Computed values

Task: estimate the HSE06 hybrid DFT result for Sr2SeH2 (C2/m) (remark: doubtful).
Answer: hole effective mass mh* harmonically averaged over directions 0.871 m0